Pt3Au (space group C2/m), Ag_Au center, substitution level 1/9 | r²SCAN | DOS within ~0.4 eV of EF: 1.101 states/eV per atom
Y2Fe2In (space group P2/m) | GGA-PBEsol | DOS within ~0.4 eV of EF: 0.950 states/eV per atom | Voigt–Reuss–Hill shear modulus: 38.84 GPa | Hill Young's modulus EH: 101.6 GPa | ν_VRH: 0.307 | longitudinal sound velocity vl (polycrystalline): 4.566 km/s | transverse sound velocity vt of the polycrystalline aggregate: 2.407 km/s